Compound, System, Method, Remark, Result
amorphous InGaZnO4 of low density (4.75 g/cm³), "Ga atom (with a share of the trapped electrons; neighbours O at 1.82, 1.85 and 1.88 Å; nearest metal In at 2.65 Å; 1.9 Å from the defect) at an O vacancy holding one H (charge -1; as H on metal; the missing O was bonded to 2 In and 1 Ga; nearest metals Ga at 1.9 Å, In at 2.0 Å, In at 2.2 Å, Zn at 3.3 Å and Zn at 3.4 Å)", HSE06 ΔSCF on r²SCAN geometries, "not checked against measurements; a learned potential made the glass; the structure isn't a minimum in HSE06; metals trap two of the electrons, and in HSE06 such forms are almost never as stable as charge +1; without the cell's charged background, about 0.2 eV higher per unit of positive charge", core-level Ga 2p binding-energy shift (relative to its element's mean in the defect-free film) -0.69 eV
beta-Ga2O3, "interstitial Ga (Ga_i), charge +1, atom: Ga with 4 O at 1.79 to 1.93 Å, 2.7 Å from the defect", r²SCAN ΔSCF, "such values missed their lab check, which had only other elements", core-level Ga 2p binding-energy shift (relative to the same site in the perfect crystal) 0.54 eV; core-level Ga 2p binding-energy shift (relative to the mean over Ga's sites in the perfect crystal) 0.58 eV; initial-state part of the Ga 2p shift (relative to the same site in the perfect crystal) 0.66 eV; final-state (screening) part of the Ga 2p shift (relative to the same site in the perfect crystal) -0.12 eV